Computed values

formula, symmetry, case, method, result
Zr2TiS3Br3, Pmmn, "wavelength: 633, thickness: 10", r2SCAN+rVV10, contrast of the reflectance between polarisations at 633 nm 23 points
tetragonal Bi1 Ir2 Sb1 Sc1 Ta1, I4̄, -, r2SCAN, shear modulus 67 GPa; Young's modulus 176 GPa